Simulation summary

With AM05, we obtain for Ge substituting for P (GeP) (site 4 of 4) in In2GaBP4 (space group Pm) (on 1 of 16 sublattice sites) (remark: doubtful: it includes the strain energy of another functional's geometry) a substitution energy of 0.3 eV.
Calculations on a (10-10)-oriented surface of ThIrAl (space group P-62m) (t_film = 18.5 Å) with MS0 yield a density of electronic states g(E) within roughly 0.2 eV on either side of the Fermi level of 0.686 states/eV per atom.
Calculations on Mg2Rh5B4 (space group Fmmm) with DFT (r2SCAN) yield a cell length a of 5.391 Å, a lattice constant b of 9.396 Å and a c-axis length of 11.13 Å.
With GFN1-xTB (tight binding), we obtain for Br substituting for Se (BrSe) (4-fold site) in Chevrel-phase Mo6BiSe8 (on 1 of 16 sublattice sites) (remark: doubtful: the cells may differ in a second way, such as a distortion that only some of them made, so their differences needn't come from the stated change) a density of electronic states g(E) within roughly 0.4 eV on either side of the Fermi level of 0.561 states/eV per atom.
Calculations on Pb substituting for Sc in SrSc2O4 (space group Cmcm) (1 in 12) with hybrid DFT (HSE06) yield a computed maximum gap around the Fermi energy of 1.729 eV, a computed occupied-unoccupied gap of 0.950 eV, a total spin moment m_s of the cell of 1 Bohr magnetons and a largest atomic spin magnetic moment of 0.193 Bohr magnetons.
With DFT (PBEsol), we obtain for lanthanum disilicate (space group C2/m) (remark: without LO-TO splitting) a highest Γ-point phonon frequency of 1001 1/cm.
Calculations on a neutral vacancy on the Cu sublattice (VCu) in CuNiIrS4 (space group Imma) (periodic cell with 28 atoms) with DFT (r2SCAN) yield a density of electronic states g(E) within roughly 0.4 eV on either side of the Fermi level of 0.471 states/eV per atom.
Calculations on Ga substituting for As (GaAs) in Cu3AsS4 (space group I-42m) (on 1 of 5 sublattice sites) with SOGGA (remark: doubtful: it includes the strain energy of another functional's geometry) yield a substitution energy of -1.6 eV.
Calculations on a neutral interstitial N atom (N_{i}) in BaAu11Zn (space group P-1) (periodic cell with 26 atoms) with SOGGA yield a density of electronic states g(E) within roughly 0.4 eV on either side of the Fermi level of 0.308 states/eV per atom.
Calculations on Si substituting for Ge (SiGe) in Ni9Ge2As (space group P4/mmm) (on 1 of 8 sublattice sites) with r2SCAN+SOC (remark: doubtful: the average over energy may be far from the value at the Fermi level itself, and can even change the other way) yield a density of electronic states g(E) within roughly 0.4 eV on either side of the Fermi level of 0.640 states/eV per atom.
Calculations on a (010)-oriented surface of SnSiGe2 (space group Pmc21) (7.1 Å film with H-terminated surfaces) with hybrid DFT (HSE06) yield a computed minimum direct band gap of 1.226 eV.
Calculations on a (001)-oriented surface of TiNb2Ge6 (space group C222) (t_film = 20.3 Å) with HISS (remark: doubtful: it includes the strain energy of another functional's geometry) yield a γ_surf of 2.3 J/m².
Calculations on La2Pd2Ge (space group P4/mbm) with MACE-MPA-0 (machine-learned potential) yield a volume per atom of 24 Å³/atom.
With DFT (r2SCAN), we obtain for Pb substituting for Sb (PbSb) in La2Ni4SbAs3 (space group P-4m2) (on 1 of 4 sublattice sites) a cell length a of 4.292 Å, a c-axis length of 9.717 Å, a mean distance between the dopant and its 4 nearest neighbours of 2.561 Å and a ΔV/V (per-atom volumes) of 0.423 %.
With optPBE-vdW, we obtain for S substituting for Br (SBr) in WOBr2I2 (space group C2/m) (with 16.7% sulfur) a density of electronic states g(E) within roughly 0.4 eV on either side of the Fermi level of 0.477 states/eV per atom.
Calculations on Mo4Rh5Zn (space group P4/mmm) with WC (remark: doubtful: it includes the strain energy of another functional's geometry) yield a formation energy from the elements of -0.3 eV/atom.
With hybrid DFT (HSE06), we obtain for Ge3S2I2 (space group C2/m) a computed energy band gap of 1.3 eV.
Calculations on Cr substituting for Sn (CrSn) in a sheet of WSnS4 (on 1 of 6 sublattice sites) with DFT (r2SCAN) (remark: doubtful) yield a density of electronic states g(E) within roughly 0.4 eV on either side of the Fermi level of 0.276 states/eV per atom.
Calculations on the (100) surface of SrAgZn2In (space group Imm2) (6.5 Å film) with DFT (r2SCAN) yield a computed energy band gap of 0.0 eV.
Calculations on a (100)-oriented surface of MgRuGa (space group Amm2) (t_film = 10.5 Å) with r2SCAN+SOC yield a computed energy band gap of 0.0 eV.
With DFT (PBEsol), we obtain for cubic perovskite praseodymium aluminate a magnetization M of 0.4 Bohr magnetons per atom.
With LC-ωPBE, we obtain for S substituting for O (SO) (site 7 of 8) in SrZrP2O8 (space group P-1) (on 1 of 32 sublattice sites) a computed maximum gap around the Fermi energy of 10.69 eV and a computed occupied-unoccupied gap of 10.69 eV.
Calculations on VZnPt7 (space group Imm2) with MACE-MPA-0 (machine-learned potential) yield a bulk modulus K of 234 GPa.
With PBEsol+DMFT, we obtain for a (001)-oriented surface of Y2NiF8 (space group C2/m) (t_film = 8.6 Å) a maximum PM-phase persistent d-shell moment of 1.935 Bohr magnetons and a largest instantaneous d-electron local moment of 1.952 Bohr magnetons.
With rev-vdW-DF2, we obtain for a (10-10)-oriented surface of Hf5MoN6 (space group P-62m) (t_film = 4.6 Å) a density of electronic states g(E) within roughly 0.2 eV on either side of the Fermi level of 0.690 states/eV per atom.
Calculations on Nb2MnPd (space group P4/mmm) with DFT (r2SCAN) yield a density of electronic states g(E) within roughly 0.2 eV on either side of the Fermi level of 0.603 states/eV per atom and a mean Fermi velocity ⟨v_F⟩ of 3.710 10⁵ m/s.
With HISS, we obtain for the (110) surface of MgSc5Ni4 (space group P4/mmm) (4.5 Å film) a density of electronic states g(E) within roughly 0.2 eV on either side of the Fermi level of 0.573 states/eV per atom.
Calculations on a (001)-oriented surface of ullmannite-type IrSbSe (t_film = 6.2 Å) with DFT (PBEsol) yield a valence band maximum below the vacuum level of 4.8 eV.
Calculations on Cr substituting for Mn (CrMn) in TaMnB4 (space group P6/mmm) (on 1 of 8 sublattice sites) with DFT (PBEsol) yield a cell length a of 3.046 Å, a c-axis length of 6.136 Å, a mean distance between the dopant and its 12 nearest neighbours of 2.266 Å and a ΔV/V (per-atom volumes) of 0.210 %.
With DFT (PBEsol), we obtain for a (110)-oriented surface of Sc2Ag3Ga2 (space group Cmmm) (t_film = 12.0 Å) a γ_surf of 1.3 J/m².
Calculations on CaCuBi (space group P63mc) with MACE-MPA-0 (machine-learned potential) yield a polycrystalline shear modulus in the Voigt-Reuss-Hill approximation of 27.54 GPa, a polycrystalline Young's modulus (Hill) of 68.65 GPa, an elastic tensor component C11 of 91.67 GPa, an elastic tensor component C12 of 40.00 GPa, an elastic tensor component C13 of 29.50 GPa and an elastic tensor component C33 of 49.24 GPa.
With r2SCAN+SOC, we obtain for Al substituting for Ge (AlGe) in La4Ge2As (space group I-42d) (on 1 of 8 sublattice sites) (remark: doubtful: it includes the strain energy of another functional's geometry) a substitution energy of 1.7 eV.